{"formula": "reaction VOCl3 + (CH3)2NNH2 → VO(CH3N(CH3)NH)Cl2 + HCl in the gas phase", "xc": "transition-state theory with Eckart tunneling on ωB97M-V//ωB97X-D3(BJ)", "remark": "this method missed its lab check on rates; overstated, as the saddle lies below the reactants", "base-10 logarithm of the high-pressure-limit probability of reaction per collision at 100 °C": -5.2, "base-10 logarithm of the high-pressure-limit probability of reaction per collision at 200 °C": -5.5, "base-10 logarithm of the high-pressure-limit probability of reaction per collision at 300 °C": -5.7, "base-10 logarithm of the high-pressure-limit probability of reaction per collision at 400 °C": -5.8}
{"formula": "bimolecular gas-phase exchange GaH(CH3)2 + SiH4 → GaH2(CH3) + SiH3CH3", "xc": "transition-state theory with Eckart tunneling on ωB97M-V//ωB97X-D3(BJ)", "remark": "not checked against measurements", "base-10 logarithm of the high-pressure-limit probability of reaction per collision at 100 °C": -21.0, "base-10 logarithm of the high-pressure-limit probability of reaction per collision at 200 °C": -17.5, "base-10 logarithm of the high-pressure-limit probability of reaction per collision at 300 °C": -15.2, "base-10 logarithm of the high-pressure-limit probability of reaction per collision at 400 °C": -13.5}
{"formula": "gas-phase reaction SiH2Cl2 + HBr → SiHBrCl2 + H2", "xc": "transition-state theory with Eckart tunneling on ωB97M-V//ωB97X-D3(BJ)", "remark": "this method missed its lab check on rates", "base-10 logarithm of the high-pressure-limit probability of reaction per collision at 100 °C": -24.9, "base-10 logarithm of the high-pressure-limit probability of reaction per collision at 200 °C": -20.4, "base-10 logarithm of the high-pressure-limit probability of reaction per collision at 300 °C": -17.4, "base-10 logarithm of the high-pressure-limit probability of reaction per collision at 400 °C": -15.3}
{"formula": "abstraction B(CH3)3(g) + CF3(g) → B(CH2)(CH3)2(g) + CHF3(g)", "xc": "transition-state theory with Eckart tunneling on ωB97M-V//ωB97X-D3(BJ)", "base-10 logarithm of the high-pressure-limit probability of reaction per collision at 100 °C": -7.6, "base-10 logarithm of the high-pressure-limit probability of reaction per collision at 200 °C": -7.1, "base-10 logarithm of the high-pressure-limit probability of reaction per collision at 300 °C": -6.7, "base-10 logarithm of the high-pressure-limit probability of reaction per collision at 400 °C": -6.3}
{"formula": "bimolecular gas-phase exchange HfF4 + SiH(CH3)3 → HfHF3 + SiF(CH3)3", "xc": "transition-state theory with Eckart tunneling on ωB97M-V//ωB97X-D3(BJ)", "remark": "not checked against measurements", "base-10 logarithm of the high-pressure-limit probability of reaction per collision at 100 °C": -15.5, "base-10 logarithm of the high-pressure-limit probability of reaction per collision at 200 °C": -13.3, "base-10 logarithm of the high-pressure-limit probability of reaction per collision at 300 °C": -11.9, "base-10 logarithm of the high-pressure-limit probability of reaction per collision at 400 °C": -10.9}
{"formula": "gas-phase reaction BBr3 + CH3C(O)OH → BBr2OC(CH3)(O) + HBr", "xc": "transition-state theory with Eckart tunneling on ωB97M-V//ωB97X-D3(BJ)", "remark": "this method missed its lab check on rates; overstated, as the saddle lies below the reactants", "base-10 logarithm of the high-pressure-limit probability of reaction per collision at 100 °C": -2.2, "base-10 logarithm of the high-pressure-limit probability of reaction per collision at 200 °C": -2.9, "base-10 logarithm of the high-pressure-limit probability of reaction per collision at 300 °C": -3.4, "base-10 logarithm of the high-pressure-limit probability of reaction per collision at 400 °C": -3.7}
{"formula": "gas-phase reaction RuH2(PF3)4 + HCl → RuHCl(PF3)4 + H2", "xc": "transition-state theory with Eckart tunneling on ωB97M-V//ωB97X-D3(BJ) (ωB97X-V for some structures)", "remark": "this method missed its lab check on rates", "base-10 logarithm of the high-pressure-limit probability of reaction per collision at 100 °C": -28.3, "base-10 logarithm of the high-pressure-limit probability of reaction per collision at 200 °C": -23.1, "base-10 logarithm of the high-pressure-limit probability of reaction per collision at 300 °C": -19.6, "base-10 logarithm of the high-pressure-limit probability of reaction per collision at 400 °C": -17.2}
{"formula": "gas-phase reaction SiF3NH2 + NH3 → SiF2(NH2)2 + HF", "xc": "transition-state theory with Eckart tunneling on ωB97M-V//ωB97X-D3(BJ)", "remark": "this method missed its lab check on rates", "base-10 logarithm of the high-pressure-limit probability of reaction per collision at 100 °C": -17.2, "base-10 logarithm of the high-pressure-limit probability of reaction per collision at 200 °C": -14.7, "base-10 logarithm of the high-pressure-limit probability of reaction per collision at 300 °C": -13.0, "base-10 logarithm of the high-pressure-limit probability of reaction per collision at 400 °C": -11.8}